First-principles data

Compound, Case, Method, Remark, Stable charge with the Fermi level at the VBM of amorphous ZrO2 [e], Stable charge with the Fermi level at the CBM of amorphous ZrO2 [e]
an O vacancy near the interface of amorphous ZrO2 on amorphous Al2O3, "4.2 Å into the amorphous ZrO2 from interface 1, at a site bonded to 3 Zr", DFT-r2SCAN, one site in one model; shallow levels aren't counted; a nearby site is lower; a lower state of another sort isn't counted; a lower structure may be missing, 2, -1